First-principles data

With r²SCAN, we obtain for an isolated 1.84 nm thick (111) slab of CoSi2 (cobalt disilicide) (Fm-3m) (conduction along [1-21] at 300 K, slab of 18 atomic layers cleaved to leave Si 0.77 Å above the underlying Co plane on each face, ordered array of 8.2 O adatoms per nm² on the upper face) (remark: not checked against measurements) a ballistic Landauer conductance per width of 17.9 G₀/nm, a ballistic electrical conductance divided by cross-section area of 0.755 ×10¹⁵ S/m², a ballistic conductance per unit area relative to bulk of 0.930, a conductivity relative to bulk at the same constant relaxation time of 0.709 and a ballistic conductance ratio G/G_clean (same crystallographic direction) of 0.928.
Calculations on an isolated 0.27 nm thick (11-20) slab of Ru (elemental ruthenium) (P6_3/mmc) (conduction along [1-100] at 300 K, 2 atomic planes thick) with PBEsol + non-self-consistent spin-orbit coupling on rescaled r²SCAN geometries (remark: not checked against measurements; functionals differ widely on its moments) yield a ballistic Landauer conductance per width of 4.71 G₀/nm, a ballistic electrical conductance divided by cross-section area of 1.35 ×10¹⁵ S/m², a ballistic conductance per unit area relative to bulk of 0.961 and a conductivity relative to bulk at the same constant relaxation time of 0.326.